{"formula": "single Cu adatom on the Cu_0.75Ag_0.25 surface alloy on Cu(100) (alloyed in the top layer only)", "xc": "transition-state theory on RPBE with r2SCAN+rVV10's prefactor", "remark": "not checked against measurements; the added element's arrangement is assumed; the prefactor is assumed, and may be tenfold off", "rate per path of exchange with a surface atom (25 °C) [s⁻¹]": 150000, "rate per path of exchange with a surface atom (100 °C) [s⁻¹]": 4.8e+06, "rate per path of exchange with a surface atom (250 °C) [s⁻¹]": 2.6e+08, "rate per path of exchange with a surface atom (400 °C) [s⁻¹]": 2.3e+09}
{"formula": "single copper adatom on Mo(110) whose surface layer is a quarter Pt", "xc": "transition-state theory on RPBE with r2SCAN+rVV10's prefactor", "remark": "not checked against measurements; the added element's arrangement is assumed; the prefactor is assumed, and may be tenfold off", "rate per path of exchange with a surface atom (25 °C) [s⁻¹]": 43, "rate per path of exchange with a surface atom (100 °C) [s⁻¹]": 6300, "rate per path of exchange with a surface atom (250 °C) [s⁻¹]": 1.9e+06, "rate per path of exchange with a surface atom (400 °C) [s⁻¹]": 4.4e+07}
{"formula": "a single Mo adatom on W(110) with Co in a quarter of its top layer", "xc": "transition-state theory on r2SCAN+rVV10 with PBEsol's prefactor", "remark": "not checked against measurements; the added element's arrangement is assumed; the prefactor is assumed, and may be tenfold off", "rate per path of exchange with a surface atom (25 °C) [s⁻¹]": 9.5e-23, "rate per path of exchange with a surface atom (100 °C) [s⁻¹]": 8.2e-16, "rate per path of exchange with a surface atom (250 °C) [s⁻¹]": 6.7e-08, "rate per path of exchange with a surface atom (400 °C) [s⁻¹]": 0.0016}
{"formula": "a single Ru adatom on Ta(110) with Cr in a quarter of its top layer", "xc": "transition-state theory on PBEsol", "remark": "not checked against measurements; the added element's arrangement is assumed; the prefactor is assumed, and may be tenfold off", "rate per path of exchange with a surface atom (25 °C) [s⁻¹]": 51, "rate per path of exchange with a surface atom (100 °C) [s⁻¹]": 6900, "rate per path of exchange with a surface atom (250 °C) [s⁻¹]": 1.8e+06, "rate per path of exchange with a surface atom (400 °C) [s⁻¹]": 4e+07}